Calculated properties

Task: estimate the r²SCAN result for (111) cleavage with S replacing Al atoms at the fracture plane in aluminum (Fm-3m) (S areal density 3.63 nm⁻², i.e. 1 per 4 in-plane primitive cells, uncharged cell, interlayer spacing 2.30 Å at the cut).
Answer: decohesion energy without relaxation at a separation of 0.25 Å beyond the equilibrium interplanar spacing 0.097 J m⁻², decohesion energy without relaxation at a separation of 0.45 Å beyond the equilibrium interplanar spacing 0.255 J m⁻², decohesion energy without relaxation at a separation of 0.49 Å beyond the equilibrium interplanar spacing 0.289 J m⁻², decohesion energy without relaxation at a separation of 0.65 Å beyond the equilibrium interplanar spacing 0.422 J m⁻², decohesion energy without relaxation at a separation of 0.9 Å beyond the equilibrium interplanar spacing 0.610 J m⁻² and decohesion energy without relaxation at a separation of 1.4 Å beyond the equilibrium interplanar spacing 0.885 J m⁻²

Q: What does r²SCAN give for cleavage through a sheet of Ga on Cu sites in the (111) plane of Cu (Fm-3m) (4.52 Ga per nm² or 1 per 4 primitive cells of the plane, neutral cell, cut between atomic planes 2.06 Å apart)?
A: The decohesion energy without relaxation at a separation of 0.25 Å beyond the equilibrium interplanar spacing is 0.274 J m⁻², the decohesion energy without relaxation at a separation of 0.45 Å beyond the equilibrium interplanar spacing is 0.657 J m⁻², the decohesion energy without relaxation at a separation of 0.65 Å beyond the equilibrium interplanar spacing is 1.050 J m⁻², the decohesion energy without relaxation at a separation of 0.9 Å beyond the equilibrium interplanar spacing is 1.482 J m⁻², the decohesion energy without relaxation at a separation of 1.4 Å beyond the equilibrium interplanar spacing is 2.093 J m⁻² and the decohesion energy without relaxation at a separation of 2.2 Å beyond the equilibrium interplanar spacing is 2.559 J m⁻².